{"compound": "amorphous Si2N2O with 1.7 NH2, 3.4 OH and 3.4 NH per nm²", "system": "O atom (in O2; bonded to O, and to Si of the surface) of reacted O3 (split into O2 (on Si) and H2NO (with NH2 from the slab, with no bond to the surface)), coverage 0.85 per nm²", "method": "r2SCAN on r2SCAN+rVV10 geometries", "remark": "one small patch, and a learned potential made the glass; the surface is metastable, as it has a lower form; other products may be lower", "Bader charge on O in the ground state [e]": -0.80, "Bader charge on core-ionised O, counting the hole's positive charge [e]": -0.46, "number of electrons gained by the adsorbate on core-hole formation from Bader analysis, which overestimates the charge transfer": 0.35}
{"compound": "solution-phase equilibrium C3H2O4²⁻ + [Ba(H2O)9]²⁺ ⇌ [Ba(C3H2O4)(H2O)6]⁰ + 3 H2O (solvent: water)", "system": "ligand, in any protonation state: malonate", "method": "PBE0-D3(BJ)/SMD//B3LYP-D4 with 12 explicit outer waters", "remark": "the same calculation in ωB97M-V/SMD missed its lab check; the method's mean absolute error on like measurements is 3.3 log units", "common logarithm of the equilibrium binding constant at 25 °C": 2.9}